First-principles data

formula, symmetry, system, functional, remark, electron affinity (EA) [eV]
(010) Al4P2AsSb surface, Cm, 6.1 Å film, HSE06, "doubtful: the step to a band edge, which was taken from another method's bands, may not hold here", 4.89